Simulation summary

We ran DFT-HSE06 on LaAu2Zn2 (space group I4/mmm) and found that its formation energy is -0.6 eV per atom.
We ran rev-vdW-DF2 on HfTi2SSe5 (space group P3m1) and found that its formation energy is -1.3 eV per atom.
When Ti₃Hf₃GeSi₂ (space group P6̄2m, No. 189) is calculated with DFT-HSE06, the formation energy is -0.8 eV per atom.
We ran DFT-PBEsol on mercury magnesium telluride (HgMg₆Te₇) (space group I4̄m2, No. 119) and found that its formation energy is -0.7 eV per atom.
We ran DFT-r2SCAN on BaSrY2O5 (space group P-1) (P-1 order with 0% unlike pairs) and found that its formation energy is -3.4 eV per atom.
We ran DFT (LDA) on In6AlAs2Sb5 (space group Cm) (remark: doubtful: it includes the strain energy of another functional's geometry) and found that its formation energy is -0.1 eV per atom.
When calcium lanthanum tin oxide (CaLa₂SnO₆) (space group R3̄, No. 148) is calculated with DFT (LDA), the formation energy is -3.2 eV per atom.
We ran rev-vdW-DF2 on Sc₄ZrCd₅ intermetallic (space group P4/mmm, No. 123) (remark: doubtful: it includes the strain energy of another functional's geometry) and found that its formation energy is -0.3 eV per atom.